Simulation summary

r2SCAN+U+rVV10 gives CsCr2Cl6 in P-31m, no. 162 a formation energy of -1.58 eV/atom.